Computed values

Formula  Case  Theory  Remark  Quadrupole coupling C_Q of ⁷¹Ga [MHz]
amorphous InGaZnO_x (In/Ga/Zn molar ratio 2/1/1)  Ga atom (bonded to 4 O; 3.89 Å from the defect) at an O vacancy with one H 3.7 Å away (charge -1; as H on metal; the missing O was bonded to 1 In, 1 Ga and 1 Zn; the metals nearest to the vacant site are In at 2.2 Å, In at 2.6 Å, Ga at 3.3 Å, Zn at 3.6 Å and Ga at 3.8 Å)  HSE06 on r2SCAN geometries  such values missed their lab check; a learned potential made the glass; it may ionize in a larger cell; metals trap two of the electrons, and in HSE06 such forms are almost never as stable as charge +1; includes a lasting rearrangement of the glass  -20.3